First-principles data

| Compound | experiment | Theory | Remark | Result |
|---|---|---|---|---|
| hexagonal aluminum nitride (0001)B on top of hexagonal zinc oxide (0001)A, lattice match 3 | the interface of AlN with ZnO: valence band offset 0.4 eV (in size, film, ZnO grown by plasma-enhanced MBE, XPS), conduction band offset 3.29 eV (in size, XPS) | r2SCAN+rVV10 with dielectric-dependent hybrid r2SCAN band edges | this method missed its lab check | valence band lineup (AlN measured from ZnO) -0.63 eV; conduction band lineup (AlN measured from ZnO) 2.70 eV |
| orthorhombic iron disilicide (010) on top of β-BaCu4S3(010) | - | r2SCAN+rVV10 with HSE06 band edges | - | valence band lineup (FeSi2 measured from BaCu4S3) 0.00 eV; conduction band lineup (FeSi2 measured from BaCu4S3) 0.76 eV |
| gallium antimonide/InAlAs (In fraction 0.75) on a (001) GaSb substrate | - | HSE06 + spin-orbit coupling | - | conduction band lineup (In0.75Al0.25As measured from GaSb) -0.573 eV; valence band lineup (GaSb measured from In0.75Al0.25As) 0.615 eV; calculated band gap of GaSb 0.589 eV; calculated band gap of In0.75Al0.25As 0.631 eV |
| Al0.875Ga0.125As0.875P0.125/GaAs0.25P0.6875Sb0.0625 on GaAs(001) | - | HSE06 + spin-orbit coupling | - | conduction band lineup (GaAs0.25P0.6875Sb0.0625 measured from Al0.875Ga0.125As0.875P0.125) 0.103 eV; valence band lineup (Al0.875Ga0.125As0.875P0.125 measured from GaAs0.25P0.6875Sb0.0625) -0.442 eV; calculated band gap of Al0.875Ga0.125As0.875P0.125 1.964 eV; calculated band gap of GaAs0.25P0.6875Sb0.0625 1.625 eV |